DFT results

PBEsol gives the band of the bend of OH bonded to B (mixed with the symmetric B-O stretch of OH bonded to B; the 3rd highest in wavenumber of 3 such; one mode per cell) at the reacting site before the step B-O-H* + Hf(NMe2)4 → B-O-Hf(NMe2)3* + HNMe2 (earlier: BCl3 binds at O-H and loses Cl as HCl, then H2O replaces the grafted group's Cl with OH, releasing HCl (twice)) on hydroxylated (101) face of α-cristobalite SiO2 with 4.9 OH nm⁻² present as single silanols (in-plane cell area of 1.6 nm²) (remark: not checked against measurements) an IIR per cell (E ⊥ surface) of 39 km/mol.